DFT results

According to PET-OMat-S (machine-learned potential), V3BiSb (space group R-3m) (-0.5% biaxial strain in the (0001) plane) has an energy relative to the unstrained cell of 0.426 meV/atom and a mean in-plane stress, positive in tension of -0.760 GPa.

According to PBEsol, SZn (space group P6_3mc, no. 186) ((11-20) biaxial strain, ε = +0.8%) has an energy relative to the unstrained cell of 0.879 meV/atom and a mean in-plane stress, positive in tension of 1.083 GPa.